Calculated properties

P in Si(001) at −1% strain under As at Δμ = −0.1 eV by r2SCAN => critical Δμ for surface clearing -0.987 eV, mean surface stress 1.87 N/m, chemical-potential margin to the nearest phase boundary 0.89 eV, seg. energy -0.407 eV